Relaxed structures from a DFT study of these cases:
- an O vacancy near the interface of amorphous HfO2 on amorphous InGa3Zn2O8
- an O vacancy with added H near the interface of amorphous HfO2 on amorphous InGa3Zn2O8

They can include metastable forms and reference structures, such as a clean host or a free molecule. Learned potentials proposed many of the starting structures, and made any amorphous part.

A periodic cell (Ga30Hf40In10O159Zn20, charge +2), relaxed in HSE06:
259
Lattice="11 0 0 0 11 0 0 0 25.96" pbc="T T T"
Ga 0.887 4.896 0.195
O 0.62 1.429 0.483
Ga 1.86 9.349 0.57
O 4.583 5.72 0.748
O 4.453 10.941 0.65
O 0.618 8.021 0.807
O 3.504 8.445 0.909
Zn 4.873 1.853 0.962
In 9.689 2.417 1.02
O 10.308 5.842 0.978
O 7.722 9.955 1.319
O 1.89 5.596 1.645
Zn 7.312 0.823 1.747
O 7.273 5.832 1.718
Zn 7.173 7.941 1.769
In 9.798 9.851 1.856
O 1.027 10.369 1.915
O 3.233 1.959 2.086
Zn 5.794 4.556 2.081
Ga 4.591 9.766 2.098
Ga 1.439 1.334 2.178
O 6.285 2.601 2.151
Zn 2.747 3.849 2.319
Ga 0.539 6.808 2.292
O 9.139 7.813 2.322
In 3.515 6.809 2.426
O 9.36 0.885 2.489
O 8.967 3.671 2.506
Ga 8.995 5.535 2.542
O 0.9 3.161 2.594
O 5.344 8.095 2.794
O 5.823 0.049 3.04
O 1.728 7.874 3.217
O 4.19 4.786 3.295
O 3.363 10.165 3.415
Zn 7.641 2.859 3.624
O 10.68 5.776 3.573
Zn 4.096 1.009 3.652
Ga 1.504 9.707 3.677
O 1.174 0.751 4.043
O 10.316 9.666 4.012
Ga 0.411 4.155 4.077
O 8.266 6.038 4.27
In 10.094 0.814 4.524
In 9.111 7.942 4.477
Ga 6.781 10.653 4.532
Ga 5.564 7.87 4.647
O 3.707 6.942 4.666
O 7.178 8.893 4.695
O 8.047 0.968 4.997
O 10.351 2.973 5.04
O 6.716 3.58 5.093
Ga 3.702 5.071 5.085
O 3.694 1.959 5.213
O 1.875 4.699 5.16
O 1.687 9.446 5.545
Ga 7.343 5.2 5.582
O 5.992 6.426 5.669
Ga 2.845 8.093 5.815
O 5.883 0.243 6.03
In 1.952 1.147 5.969
Zn 5.172 2.789 6.086
O 4.617 8.728 6.253
O 9.829 7.823 6.423
O 10.753 0.292 6.58
Zn 0.046 9.3 6.609
O 4.301 4.464 6.728
Ga 7.463 1.114 6.82
Ga 10.478 3.261 6.845
Zn 1.622 5.251 7.056
Ga 4.719 10.373 7.12
O 1.148 2.567 7.237
O 2.111 7.236 7.247
O 10.729 5.009 7.31
O 8.086 5.254 7.297
Zn 5.754 7.273 7.337
O 3.013 0.011 7.414
O 6.334 2.326 7.611
O 9.086 2.286 7.606
Ga 9.548 6.416 7.553
O 8.215 10.737 7.869
Ga 9.855 0.577 8.233
O 7.188 7.771 8.464
O 0.335 9.737 8.639
In 7.676 3.625 8.68
Ga 4.341 4.515 8.652
O 4.612 6.604 8.743
O 5.605 10.432 8.723
O 2.502 5.02 8.835
Zn 1.95 2.607 8.93
Ga 2.902 7.199 8.905
Ga 2.098 10.372 8.881
Ga 7.282 9.507 9.012
Zn 5.488 1.451 9.341
O 3.915 2.729 9.263
O 10.067 7.045 9.272
O 3.227 9.065 9.513
O 6.017 4.641 9.596
O 1.935 0.787 10.015
O 9.891 0.918 10.05
Ga 10.452 8.744 9.956
O 7.175 2.042 10.138
In 6.239 6.71 10.188
O 0.833 3.392 10.303
O 8.763 9.435 10.325
O 8.773 4.331 10.356
O 1.905 6.917 10.403
Ga 1.651 5.025 10.61
Ga 9.381 6.024 10.689
O 6.172 8.926 10.738
Ga 4.563 9.855 10.677
O 4.744 0.624 11.02
Zn 0.467 0.255 11.15
Ga 8.368 1.07 11.177
In 3.282 2.03 11.334
O 7.989 6.961 11.347
Zn 7.081 3.568 11.534
O 0.554 9.204 11.463
O 3.055 4.166 11.604
O 10.901 5.53 11.61
In 10.333 3.188 11.692
O 4.874 6.679 11.805
Ga 2.132 8.119 11.785
Ga 7.733 8.927 11.861
O 3.602 9.198 12.243
O 7.603 10.855 12.339
O 8.493 2.495 12.41
Ga 4.317 5.109 12.493
O 10.855 1.247 12.587
O 5.784 4.033 12.829
O 2.582 1.1 13.042
O 2.067 6.727 13.009
Zn 5.387 7.924 13.171
O 0.608 3.768 13.386
O 7.206 8.361 13.511
O 10.207 7.635 13.582
Hf 0.221 5.813 13.655
Zn 10.996 9.323 13.742
Zn 3.096 10.355 13.807
Hf 1.017 1.925 14.106
Hf 7.062 0.611 14.226
O 4.064 5.321 14.375
O 5.355 1.92 14.524
O 9.442 5.308 14.541
Zn 8.508 7.241 14.467
O 1.831 8.808 14.471
Hf 2.992 7.087 14.844
Hf 5.431 3.91 14.934
O 4.742 8.067 14.971
O 0.265 10.86 15.031
O 8.431 10.474 15.057
O 7.987 2.045 15.324
O 1.363 5.878 15.346
O 10.485 2.333 15.385
O 5.727 10.595 15.351
O 2.405 2.352 15.585
O 7 4.789 15.703
O 3.015 10.705 15.746
Hf 9.037 3.797 15.754
Hf 9.569 0.699 16.071
Hf 4.384 1.129 16.174
O 7.812 7.6 16.296
Hf 1.338 9.6 16.402
Hf 6.106 8.876 16.476
O 4.67 3.31 16.698
O 10.833 7.925 16.724
O 2.559 7.687 16.785
O 0.124 4.186 16.991
Hf 1.906 3.092 17.34
Hf 0.892 6.262 17.28
O 5.393 7.183 17.495
O 10.35 10.346 17.483
O 5.827 1.124 17.629
O 8.668 4.469 17.552
Hf 7.009 5.806 17.595
O 9.299 1.793 17.842
Hf 9.135 8.468 17.788
O 7.551 9.764 17.789
O 3.322 1.737 18.07
O 2.319 4.93 18.143
O 5.009 9.62 18.086
O 2.144 9.992 18.135
O 0.749 1.958 18.537
Hf 3.695 8.064 18.536
Hf 5.243 2.802 18.737
Hf 10.135 3.636 18.829
O 6.076 4.625 18.814
O 8.263 6.891 18.761
O 10.807 5.737 18.961
O 1.666 7.482 19.11
Hf 10.097 0.497 19.206
Hf 6.436 10.938 19.237
Hf 2.747 0.391 19.512
O 10.164 8.426 19.556
O 6.921 2.066 19.765
O 3.876 6.476 19.822
O 4.673 0.919 20.083
O 8.85 4.489 20.146
Hf 1.783 5.626 20.083
O 8.418 10.76 20.084
O 3.329 9.424 20.201
O 0.764 10.866 20.257
O 0.736 3.9 20.372
O 9.824 2.102 20.483
O 4.328 3.487 20.456
Hf 9.482 6.439 20.461
Hf 0.925 8.801 20.587
O 6.196 9.752 20.983
O 2.391 1.678 21.157
Hf 7.692 3.201 21.234
Hf 4.699 5.336 21.326
O 0.421 6.796 21.348
O 8.115 7.67 21.337
Hf 0.544 2.27 21.566
O 6.668 4.915 21.788
Hf 8.15 9.612 21.808
O 2.654 5.566 21.88
Hf 4.43 9.053 21.936
Hf 4.269 2.026 22.017
O 10.325 9.45 21.964
O 5.333 7.18 22.113
O 2.302 8.455 22.195
O 9.136 5.623 22.413
O 6.275 2.162 22.491
O 4.234 10.98 22.552
O 4.283 3.974 22.947
Hf 7.283 6.649 22.928
O 8.725 2.817 22.953
O 0.503 3.452 23.172
Hf 1.662 6.812 23.163
O 0.461 0.933 23.287
O 7.29 8.669 23.5
O 8.71 10.749 23.488
Hf 10.68 10.156 23.773
Hf 9.678 4.388 23.899
O 0.358 8.229 24.033
O 3.203 1.748 24.07
O 4.313 8.94 24.063
Hf 7.152 2.181 24.383
O 0.336 5.81 24.534
O 5.854 5.914 24.469
O 3.157 6.357 24.455
O 6.123 0.309 24.636
Hf 3.964 10.888 24.585
Hf 1.302 2.191 24.713
O 8.57 6.468 24.683
Hf 4.185 4.47 24.839
O 1.971 10.362 25.024
O 8.097 3.869 25.115
Hf 7.53 9.954 25.152
O 5.48 2.996 25.402
Hf 4.71 7.448 25.359
Hf 10.205 7.37 25.444
O 9.626 9.412 25.533
O 10.718 3.525 25.557
O 2.373 3.826 25.576
Zn 7.27 5.456 25.812
O 8.233 1.23 25.874
O 6.389 8.333 25.939

A periodic cell (Ga30HHf40In10O159Zn20, charge +3), relaxed in HSE06:
260
Lattice="11 0 0 0 11 0 0 0 25.96" pbc="T T T"
Ga 0.869 4.885 0.223
O 0.608 1.424 0.481
Ga 1.848 9.344 0.577
O 4.574 5.714 0.75
O 4.426 10.942 0.652
O 0.61 8.016 0.819
O 3.493 8.444 0.914
Zn 4.864 1.85 0.973
In 9.675 2.417 1.025
O 10.297 5.832 0.994
O 7.712 9.958 1.319
Zn 7.303 0.826 1.742
O 1.883 5.601 1.658
O 7.264 5.833 1.722
Zn 7.17 7.943 1.766
In 9.792 9.855 1.854
O 1.023 10.373 1.915
O 3.225 1.964 2.089
Zn 5.796 4.555 2.1
Ga 4.582 9.77 2.1
Ga 1.433 1.341 2.172
O 6.281 2.602 2.151
Zn 2.746 3.853 2.326
Ga 0.534 6.815 2.308
O 9.137 7.822 2.313
In 3.507 6.814 2.432
O 9.353 0.885 2.482
O 8.96 3.672 2.513
Ga 8.988 5.535 2.545
O 0.891 3.173 2.578
O 5.341 8.101 2.787
O 5.812 0.056 3.028
O 1.721 7.883 3.232
O 4.188 4.794 3.298
O 3.359 10.167 3.423
Zn 7.638 2.849 3.628
O 10.671 5.785 3.584
Zn 4.087 1.012 3.655
Ga 1.497 9.72 3.677
O 1.167 0.766 4.035
O 10.311 9.678 4.014
Ga 0.41 4.164 4.067
O 8.257 6.06 4.26
In 10.092 0.827 4.513
In 9.108 7.956 4.474
Ga 6.782 10.669 4.513
Ga 5.563 7.888 4.637
O 3.702 6.954 4.662
O 7.176 8.912 4.694
O 8.041 1.002 4.966
O 10.359 2.983 5.037
O 6.712 3.594 5.088
Ga 3.696 5.088 5.082
O 3.678 1.982 5.203
O 1.871 4.707 5.157
O 1.685 9.473 5.547
Ga 7.333 5.219 5.565
O 5.984 6.443 5.659
Ga 2.839 8.114 5.796
O 5.877 0.286 5.997
In 1.935 1.178 5.96
Zn 5.158 2.81 6.065
O 4.614 8.752 6.234
O 9.82 7.849 6.428
O 10.755 0.309 6.574
Zn 0.044 9.318 6.601
O 4.303 4.486 6.723
Ga 7.456 1.168 6.783
Ga 10.475 3.299 6.837
Zn 1.611 5.284 7.04
Ga 4.711 10.409 7.074
O 1.133 2.584 7.246
O 2.103 7.262 7.234
O 10.724 5.041 7.319
O 8.082 5.283 7.276
Zn 5.757 7.295 7.322
O 3.012 0.047 7.402
O 9.074 2.323 7.582
O 6.323 2.363 7.596
Ga 9.536 6.445 7.558
O 8.209 10.781 7.821
Ga 9.845 0.625 8.202
O 7.212 7.78 8.437
In 7.668 3.677 8.649
Ga 4.348 4.537 8.635
O 0.357 9.75 8.646
O 4.618 6.654 8.739
O 5.598 10.455 8.679
O 2.519 5.06 8.818
Zn 1.955 2.621 8.925
Ga 2.899 7.217 8.883
Ga 7.287 9.534 8.926
Ga 2.103 10.403 8.862
Zn 5.511 1.476 9.308
O 3.919 2.75 9.253
O 10.066 7.076 9.286
O 3.203 9.084 9.524
O 6.006 4.681 9.589
Ga 10.458 8.775 9.943
O 1.958 0.808 10.019
O 9.919 0.953 10.017
O 7.191 2.098 10.104
In 6.239 6.742 10.178
O 0.835 3.452 10.281
O 8.731 4.433 10.322
O 8.767 9.479 10.253
O 1.913 6.929 10.403
Ga 1.697 5.046 10.588
Ga 4.564 9.886 10.615
Ga 9.354 6.096 10.709
O 6.154 8.947 10.657
O 4.784 0.637 10.995
Zn 0.469 0.295 11.127
Ga 8.409 1.172 11.14
In 3.333 2.043 11.311
O 7.975 7.059 11.399
Zn 7.114 3.628 11.492
O 0.551 9.192 11.518
O 3.084 4.178 11.591
O 10.861 5.569 11.646
In 10.377 3.268 11.694
Ga 7.691 9.021 11.749
O 4.892 6.69 11.823
Ga 2.185 8.109 11.779
O 3.637 9.205 12.235
O 7.667 10.941 12.275
O 8.563 2.597 12.353
Ga 4.354 5.105 12.491
O 10.916 1.304 12.572
O 5.805 4.006 12.803
O 2.649 1.111 13.034
O 2.069 6.704 13.014
Zn 5.31 8.017 13.147
O 0.696 3.818 13.392
O 7.039 8.744 13.439
Zn 0.137 9.241 13.629
Hf 0.254 5.834 13.662
O 10.146 7.593 13.743
Zn 3.11 10.36 13.802
Hf 1.095 1.979 14.062
Hf 7.056 0.394 14.215
O 4.096 5.257 14.379
O 5.452 1.828 14.508
O 9.48 4.98 14.528
H 8.652 5.469 14.459
O 1.909 8.745 14.46
Zn 8.519 8.186 14.575
Hf 5.492 3.831 14.894
Hf 3.033 7.008 14.873
O 4.764 7.993 14.999
O 8.536 10.228 15.012
O 0.315 10.736 14.982
O 8.068 1.782 15.296
O 10.582 2.22 15.384
O 1.354 5.845 15.369
O 5.734 10.51 15.418
O 2.462 2.352 15.578
O 7.106 4.638 15.68
O 3.037 10.684 15.738
Hf 9.669 0.537 15.991
Hf 9.051 3.507 15.961
Hf 4.412 1.109 16.175
O 7.783 7.602 16.293
Hf 1.39 9.534 16.387
Hf 6.053 8.812 16.574
O 4.76 3.255 16.666
O 10.812 7.884 16.748
O 2.561 7.645 16.797
O 0.068 4.13 17
Hf 1.87 3.053 17.326
Hf 0.874 6.237 17.304
O 5.366 7.104 17.526
O 10.361 10.301 17.485
O 5.81 1.068 17.649
O 8.642 4.405 17.642
Hf 7.015 5.741 17.586
O 9.346 1.817 17.703
Hf 9.124 8.432 17.841
O 7.539 9.729 17.817
O 3.32 1.744 18.061
O 2.285 4.876 18.144
O 2.158 9.983 18.115
O 4.999 9.553 18.171
O 0.76 1.907 18.553
Hf 3.666 8.014 18.585
Hf 5.231 2.766 18.748
O 6.081 4.58 18.8
O 8.246 6.84 18.755
Hf 10.151 3.647 18.908
O 10.795 5.707 18.985
O 1.644 7.455 19.115
Hf 10.1 0.512 19.162
Hf 6.434 10.915 19.273
Hf 2.721 0.389 19.504
O 10.146 8.38 19.584
O 6.915 2.036 19.764
O 3.839 6.424 19.845
O 4.646 0.902 20.085
Hf 1.772 5.601 20.11
O 8.438 10.749 20.073
O 8.851 4.483 20.208
O 3.273 9.404 20.223
O 0.725 10.84 20.233
O 0.737 3.87 20.395
O 9.817 2.093 20.45
O 4.34 3.476 20.474
Hf 9.466 6.437 20.501
Hf 0.916 8.787 20.623
O 6.193 9.761 21.012
O 2.364 1.658 21.161
Hf 7.646 3.197 21.249
O 8.088 7.668 21.333
Hf 4.675 5.319 21.383
O 0.413 6.772 21.361
Hf 0.518 2.231 21.59
O 6.651 4.912 21.807
Hf 8.159 9.611 21.818
O 2.626 5.54 21.91
Hf 4.242 2.014 22.034
Hf 4.409 9.051 21.953
O 10.332 9.429 21.982
O 5.31 7.181 22.115
O 2.281 8.438 22.22
O 9.124 5.652 22.448
O 6.251 2.151 22.496
O 4.214 10.975 22.561
O 8.709 2.817 22.939
O 4.264 3.96 22.972
Hf 7.269 6.659 22.95
O 0.482 3.439 23.173
Hf 1.641 6.793 23.194
O 0.453 0.922 23.293
O 7.289 8.672 23.502
O 8.717 10.741 23.493
Hf 10.687 10.139 23.8
Hf 9.664 4.381 23.906
O 3.184 1.739 24.074
O 0.34 8.209 24.052
O 4.299 8.936 24.068
Hf 7.131 2.176 24.391
O 5.838 5.914 24.469
O 3.144 6.352 24.469
O 6.108 0.304 24.64
O 0.315 5.796 24.553
Hf 3.944 10.882 24.596
Hf 1.288 2.194 24.722
O 8.544 6.479 24.709
Hf 4.17 4.469 24.869
O 1.945 10.344 25.018
O 8.08 3.866 25.109
Hf 7.524 9.958 25.158
O 5.467 2.99 25.409
Hf 4.7 7.448 25.371
Hf 10.186 7.361 25.469
O 9.623 9.412 25.545
O 10.7 3.519 25.561
O 2.356 3.821 25.591
Zn 7.251 5.448 25.82
O 8.222 1.229 25.869
O 6.378 8.337 25.937

A periodic cell (Ga30Hf40In10O160Zn20), relaxed in r2SCAN:
260
Lattice="11 0 0 0 11 0 0 0 25.96" pbc="T T T"
Ga 0.885 4.898 0.184
O 0.633 1.419 0.475
Ga 1.85 9.357 0.562
O 4.413 10.934 0.659
O 4.574 5.718 0.753
Zn 4.874 1.841 0.95
O 0.553 8.076 0.853
O 3.479 8.433 0.908
In 9.718 2.418 1.048
O 10.307 5.846 0.974
O 7.716 9.941 1.339
O 1.878 5.599 1.643
O 7.248 5.825 1.726
Zn 7.322 0.822 1.755
Zn 7.151 7.936 1.78
In 9.806 9.813 1.853
O 1.057 10.379 1.931
O 3.235 1.955 2.089
O 6.275 2.595 2.148
Zn 5.771 4.538 2.051
Ga 4.577 9.757 2.102
Ga 1.445 1.318 2.183
Zn 2.73 3.841 2.282
Ga 0.531 6.807 2.301
In 3.518 6.788 2.434
O 9.096 7.77 2.353
O 9.372 0.866 2.496
O 8.958 3.678 2.521
Ga 8.975 5.552 2.549
O 0.871 3.15 2.577
O 5.334 8.084 2.806
O 5.818 0.048 3.023
O 1.729 7.865 3.23
O 4.176 4.745 3.288
O 3.375 10.157 3.449
Zn 7.624 2.866 3.623
O 10.669 5.775 3.584
Zn 4.1 1.01 3.669
Ga 1.51 9.701 3.702
O 10.324 9.635 4.008
O 1.18 0.746 4.063
Ga 0.387 4.139 4.079
O 8.254 5.999 4.301
In 10.091 0.787 4.541
In 9.108 7.912 4.514
Ga 6.768 10.63 4.52
O 3.694 6.89 4.67
Ga 5.552 7.84 4.665
O 7.166 8.869 4.708
O 8.036 0.94 4.999
O 10.324 2.954 5.043
O 6.697 3.54 5.105
Ga 3.677 5.005 5.085
O 3.664 2.015 5.188
O 1.843 4.67 5.166
Ga 7.331 5.156 5.616
O 1.679 9.405 5.562
O 5.978 6.385 5.678
Ga 2.82 8.033 5.822
O 5.833 0.232 5.995
In 1.941 1.182 6.006
Zn 5.152 2.762 6.115
O 4.598 8.681 6.255
O 9.803 7.812 6.472
O 10.78 0.267 6.592
O 4.266 4.436 6.743
Zn 0.064 9.255 6.653
Ga 7.439 1.066 6.826
Ga 10.433 3.26 6.856
Zn 1.593 5.198 7.084
Ga 4.699 10.334 7.114
O 1.116 2.6 7.275
O 10.682 5.014 7.288
O 8.058 5.195 7.337
O 2.079 7.187 7.257
O 3.006 0.014 7.412
Zn 5.706 7.211 7.353
O 9.072 2.245 7.62
O 6.316 2.289 7.61
Ga 9.486 6.409 7.617
O 8.225 10.676 7.828
Ga 9.855 0.526 8.238
O 7.207 7.689 8.409
O 0.345 9.671 8.643
In 7.673 3.573 8.736
Ga 4.271 4.466 8.683
O 5.645 10.401 8.671
O 4.563 6.55 8.751
O 2.417 4.952 8.867
Ga 2.868 7.203 8.927
Ga 2.094 10.367 8.896
Zn 1.808 2.648 9.033
Ga 7.283 9.43 8.986
O 3.86 2.663 9.221
Zn 5.457 1.4 9.304
O 10.059 6.961 9.332
O 3.267 9.057 9.429
O 5.981 4.582 9.572
O 1.884 0.776 10.023
Ga 10.465 8.684 9.986
O 9.873 0.827 10.056
O 7.166 1.972 10.111
In 6.225 6.636 10.179
O 8.756 9.361 10.282
O 0.71 3.367 10.445
O 1.888 6.926 10.425
O 8.731 4.234 10.523
Ga 1.571 5.007 10.69
O 6.167 8.85 10.676
Ga 4.555 9.783 10.698
Ga 9.393 5.948 10.808
O 4.738 0.571 10.964
Ga 8.316 0.911 11.117
Zn 0.437 0.29 11.208
In 3.293 2.015 11.309
O 7.964 6.908 11.336
O 3.108 4.172 11.508
O 0.527 9.211 11.492
Zn 7.091 3.446 11.59
O 10.961 5.584 11.675
O 4.874 6.69 11.809
Ga 7.725 8.83 11.849
Ga 2.073 8.082 11.865
In 10.207 3.232 12.029
O 3.55 9.187 12.207
O 7.551 10.692 12.27
O 8.255 2.143 12.543
Ga 4.292 5.114 12.487
O 10.878 1.307 12.654
O 5.796 4.062 12.77
O 2.672 1.059 13.032
O 2.089 6.668 13.048
Zn 5.501 7.751 13.254
O 0.992 3.766 13.406
O 7.28 8.275 13.539
O 9.465 4.501 13.643
O 10.248 7.608 13.574
Hf 0.207 5.712 13.79
Zn 10.992 9.329 13.792
Zn 3.199 10.309 13.807
Hf 7.22 0.755 14.103
Hf 1.19 1.95 14.126
O 4.229 5.393 14.371
O 1.87 8.81 14.446
O 5.458 1.988 14.458
Zn 8.651 7.383 14.6
Hf 5.617 3.989 14.882
Hf 3.046 7.093 14.861
O 8.592 10.574 14.91
O 4.78 8.157 14.963
O 0.353 10.874 15.049
O 10.58 2.369 15.33
O 5.884 10.688 15.33
O 8.064 2.127 15.373
O 1.624 5.713 15.353
O 2.539 2.391 15.635
Hf 9.18 3.933 15.624
O 7.177 4.989 15.559
O 10.101 5.839 15.644
O 3.151 10.735 15.716
Hf 9.64 0.777 16.056
Hf 4.523 1.183 16.114
O 7.84 7.714 16.322
Hf 1.411 9.62 16.391
Hf 6.138 8.958 16.46
O 4.928 3.393 16.664
O 10.91 8.074 16.734
O 2.573 7.755 16.763
Hf 0.634 6.165 17.036
O 0.111 4.001 17.088
Hf 1.945 3.087 17.384
O 8.589 4.393 17.548
O 5.416 7.23 17.456
O 10.38 10.401 17.491
O 5.917 1.165 17.631
Hf 7.054 5.848 17.57
Hf 9.186 8.549 17.787
O 7.61 9.857 17.785
O 9.408 1.797 17.895
O 3.467 1.854 18.064
O 2.265 4.972 18.067
O 5.062 9.669 18.099
O 2.238 10.065 18.105
Hf 3.69 8.127 18.492
O 0.968 1.766 18.612
Hf 5.335 2.874 18.702
O 8.294 6.935 18.735
Hf 10.031 3.631 18.821
O 6.081 4.758 18.884
O 10.78 5.793 18.907
Hf 10.148 0.464 19.239
O 1.688 7.603 19.164
Hf 6.46 10.975 19.233
Hf 2.727 0.499 19.456
O 10.16 8.513 19.581
O 3.884 6.503 19.733
O 6.971 2.13 19.773
Hf 1.772 5.696 19.947
O 4.698 0.949 20.087
O 8.425 10.805 20.126
O 8.826 4.55 20.164
O 3.328 9.475 20.218
O 0.737 3.93 20.305
O 0.802 10.867 20.323
O 4.354 3.496 20.414
Hf 9.493 6.487 20.444
O 9.837 2.126 20.485
Hf 0.977 8.833 20.615
O 6.203 9.77 20.989
O 2.412 1.722 21.188
Hf 4.706 5.362 21.215
Hf 7.716 3.231 21.263
O 0.399 6.817 21.343
O 8.106 7.688 21.337
Hf 0.569 2.344 21.535
O 6.659 4.922 21.808
O 2.662 5.594 21.777
Hf 8.149 9.638 21.818
Hf 4.436 9.08 21.909
Hf 4.301 2.037 21.971
O 10.301 9.468 22
O 5.328 7.192 22.081
O 2.317 8.458 22.229
O 9.134 5.638 22.427
O 6.301 2.167 22.507
O 4.252 0.002 22.561
O 4.273 3.987 22.903
Hf 7.265 6.654 22.914
O 8.761 2.81 22.973
Hf 1.659 6.785 23.109
O 0.526 3.498 23.163
O 0.447 0.961 23.281
O 7.264 8.681 23.511
O 8.684 10.784 23.514
Hf 10.677 10.179 23.784
Hf 9.679 4.401 23.899
O 0.373 8.236 24.038
O 3.212 1.766 24.102
O 4.311 8.947 24.064
Hf 7.176 2.175 24.393
O 3.148 6.336 24.425
O 0.335 5.816 24.528
O 5.841 5.915 24.465
Hf 3.958 10.896 24.58
O 6.113 0.316 24.673
Hf 1.304 2.189 24.7
O 8.547 6.504 24.698
Hf 4.184 4.45 24.793
O 1.948 10.366 25.008
O 8.084 3.892 25.11
Hf 7.513 9.944 25.159
Hf 4.684 7.441 25.343
O 5.491 2.998 25.401
Hf 10.206 7.374 25.424
O 9.609 9.416 25.533
O 10.715 3.524 25.554
O 2.375 3.833 25.584
Zn 7.25 5.472 25.815
O 8.243 1.238 25.903
O 6.359 8.329 25.957
